compound  system  method  remark  result
amorphous oxide with a metal composition of In:Ga:Zn = 1:4:1  Ga atom (neighbours O at 1.83, 1.85 and 1.86 Å; H at 1.71 Å; nearest metal In at 3.04 Å; 1.71 Å from the defect) at an O vacancy holding one H (charge +1; as H on metal; the missing O was bonded to 2 Ga and 1 Zn; nearest metals Ga at 1.9 Å, Ga at 1.9 Å, Zn at 2.3 Å, Zn at 3.6 Å and Zn at 3.7 Å)  r2SCAN ΔSCF  not checked against measurements; a learned potential made the glass; without the cell's charged background, about 0.2 eV higher per unit of positive charge  ΔEB(Ga 2p) with respect to the pristine-film Ga average 0.56 eV
amorphous Ga-Zn oxide (Ga:Zn = 5:1)  Ga atom (neighbours O at 1.87, 1.88, 1.89 and 2.09 Å; H at 1.63 Å; nearest metal Ga at 2.65 Å; 1.63 Å from the defect) at an O vacancy holding one H (charge -1; as H on metal; the missing O was bonded to 2 Ga and 2 Zn; nearest metals Zn at 1.6 Å, Ga at 1.8 Å, Ga at 2.1 Å, Zn at 2.2 Å and Ga at 3.2 Å)  LAK ΔSCF on r2SCAN geometries  not checked against measurements; a learned potential made the glass; metals trap two of the electrons; without the cell's charged background, about 0.2 eV higher per unit of positive charge  ΔEB(Ga 2p) with respect to the pristine-film Ga average -0.34 eV
cubic GaP  Li_Ga, charge -2, atom: Ga with 4 P at 2.31 to 2.38 Å, 3.8 Å from the defect  PBEsol ΔSCF on r2SCAN geometries  such values missed their lab check, which had only other elements; one k-point can split like atoms by about 0.3 eV  Ga 2p BE shift vs. pristine crystal -0.64 eV
amorphous oxide with a metal composition of In:Ga:Zn = 2:3:1  Ga atom (neighbours O at 1.84, 1.90 and 1.91 Å; H at 1.53 Å; nearest metal Ga at 2.87 Å; 1.53 Å from the defect) at an O vacancy with one H 3.9 Å away (charge -1; as H on metal; the missing O was bonded to 1 In, 2 Ga and 1 Zn; the metals nearest to the vacant site are Zn at 1.5 Å, Ga at 1.8 Å, Ga at 2.1 Å, Zn at 2.6 Å and In at 3.6 Å)  LAK ΔSCF on r2SCAN geometries  not checked against measurements; a learned potential made the glass; metals trap two of the electrons, and in HSE06 such forms are almost never as stable as charge +1; without the cell's charged background, about 0.2 eV higher per unit of positive charge  ΔEB(Ga 2p) with respect to the pristine-film Ga average -0.01 eV